{"formula": "otherwise clean (110)-oriented AlSb surface", "case": "reaction PH3(g) + CH3* → PH2* + CH4(g) (exchange with a surface group; the molecule's H atom bonds to the surface group's C atom, and the rest of the molecule stays on the surface) at a surface Al atom, co-adsorbed H on an adjacent Sb, slab supercell with 1.61 nm² surface area per side", "xc": "r²SCAN+rVV10", "Bader charge of the reacting Al atom at the transition state [e]": 1.93, "Bader charge of the reacting C atom at the transition state [e]": -0.66, "Bader charge of the reacting P atom at the transition state [e]": 0.48, "Bader charge of the reacting H atom at the transition state [e]": 0.21}
{"formula": "amorphous form of AlOF", "case": "ligand transfer F* + Ga(CH3)3 → CH3* + GaF(CH3)2, which hands CH3 to a top Al atom (originally bonded to 4 F and 2 O), surface unit cell of 1.39 nm²", "xc": "r²SCAN+rVV10", "remark": "one site of one small amorphous model; the starting site has a lower form", "Bader charge of the reacting Al atom at the transition state [e]": 2.59, "Bader charge of the reacting F atom at the transition state [e]": -0.88, "Bader charge of the reacting Ga atom at the transition state [e]": 1.40, "Bader charge of the reacting C atom at the transition state [e]": -0.73}